First-principles data

Task: estimate the r2SCAN+rVV10 result for C14H15N3 (Cc, no. 9).
Answer: conduction-band effective mass along b 3.8 m₀, me* (16° from a*) 4.4 m₀ and me* at 16° from c 11 m₀

Task: estimate the r²SCAN result for Cs3ScTa2O8 (P-3m1, no. 164).
Answer: in-plane (ab) electron effective mass 1.0 m₀ and electron effective mass along [001] 13 m₀

Q: What does r2SCAN+rVV10 give for Pr(HSeO3)(SeO3) (Pca2_1, no. 29)?
A: The electron effective mass along [100] is 3.5 m₀, the conduction-band effective mass along b is 4.2 m₀ and the electron effective mass along [001] is 4.4 m₀.

Q: What does r2SCAN+rVV10 give for C6H6CoNO3P (P-1, no. 2)?
A: The effective electron mass along a direction 17° from [010] is 1.2 m₀ and the me* at 12° from a is 2.9 m₀.

Task: estimate the r2SCAN+U result for CaCoTe2O8 (Cmmm, no. 65).
Answer: electron effective mass along [001] 0.33 m₀, electron effective mass along [100] 0.40 m₀ and conduction-band effective mass along b 0.77 m₀

Task: estimate the r2SCAN+rVV10 result for C5H5NOS (Pna2_1, no. 33).
Answer: electron effective mass along [001] 6.0 m₀, conduction-band effective mass along b 7.4 m₀ and electron effective mass along [100] 22 m₀

Q: What does r²SCAN give for Na4LiCl5 (C2/m, no. 12)?
A: The conduction-band effective mass along b is 0.43 m₀ and the electron effective mass perpendicular to that direction is 0.42 m₀.

Q: What does r2SCAN+rVV10 give for HgAl2Te3S (P1)?
A: The conduction-band effective mass at 13° from [110] is 0.19 m₀, the conduction-band effective mass at 16° from [1−10] is 0.22 m₀ and the electron effective mass me* at 11° from the (001) normal is 0.34 m₀.

Q: What does r2SCAN+rVV10 give for CsKPdTe2 (Imm2, no. 44)?
A: The electron effective mass along [100] is 0.36 m₀, the conduction-band effective mass along b is 0.46 m₀ and the electron effective mass along [001] is 5.0 m₀.

Q: What does r2SCAN+rVV10 give for CsK2Au3As2 (R-3m, no. 166)?
A: The in-plane (ab) electron effective mass is 0.18 m₀ and the electron effective mass along [001] is 0.50 m₀.

Q: What does r²SCAN give for hexagonal La(OH)3?
A: The in-plane (ab) electron effective mass is 0.69 m₀ and the electron effective mass along [001] is 0.58 m₀.

Q: What does r2SCAN+rVV10 give for UOI3 (C2/m)?
A: The conduction-band effective mass along b is 14 m₀ and the me* at 5° from a is 48 m₀.

Task: estimate the r²SCAN result for Ba20PtRu11O48 (Pm, no. 6).
Answer: conduction-band effective mass along b 5.1 m₀

Q: What does r2SCAN+U give for Li4FeSbO6 (C2)?
A: The conduction-band effective mass along b is 16 m₀ and the me* at 16° from a is 31 m₀.

Q: What does r²SCAN give for EuTaO4 (C2/c, no. 15)?
A: The me* at 12° from c is 9.1 m₀, the conduction-band effective mass along b is 23 m₀ and the me* (12° from a*) is 27 m₀.

Task: estimate the r²SCAN result for Ba2VS3F2 (Pnma).
Answer: electron effective mass along [100] 4.2 m₀ and electron effective mass along [001] 12 m₀

Task: estimate the r2SCAN+rVV10 result for C7H4N4S (P2_1/c, no. 14).
Answer: conduction-band effective mass along b 3.8 m₀, electron effective mass me* at 7° from the (001) normal 4.6 m₀ and me* at 7° from a 29 m₀

Task: estimate the r²SCAN result for La3TaO7 (P-1, no. 2).
Answer: electron effective mass along [001] 0.80 m₀, conduction-band effective mass along the ac-plane normal 2.4 m₀ and electron effective mass along [100] 20 m₀

Task: estimate the r2SCAN+rVV10 result for (NH4)2SrFe(CN)6·2H2O (C2/c, no. 15).
Answer: electron effective mass along [001] 2.2 m₀, electron effective mass perpendicular to the bc plane 5.2 m₀ and conduction-band effective mass along b 5.5 m₀

Task: estimate the r²SCAN result for RuS3O9 (Cc, no. 9).
Answer: me* (5° from a*) 1.2 m₀ and conduction-band effective mass along b 42 m₀

Task: estimate the r2SCAN+rVV10 result for RbMg4As2P (P4/mmm, no. 123).
Answer: in-plane (ab) electron effective mass 0.34 m₀ and electron effective mass along [001] 0.56 m₀

Q: What does r2SCAN+U give for Ba2MnNbO6 (Pnma, no. 62)?
A: The conduction-band effective mass along b is 0.36 m₀, the electron effective mass along [100] is 6.2 m₀ and the electron effective mass along [001] is 6.7 m₀.

Q: What does r²SCAN give for PtGeO4 (P2/m, no. 10)?
A: The me* along [10−1] is 0.39 m₀, the conduction-band effective mass along b is 0.99 m₀ and the me* along [101] is 1.2 m₀.

Q: What does r2SCAN+rVV10 give for Na3ErSb2Te6 (C2/m, no. 12)?
A: The electron effective mass along [100] is 0.27 m₀, the conduction-band effective mass along b is 0.42 m₀ and the effective electron mass along c* is 0.96 m₀.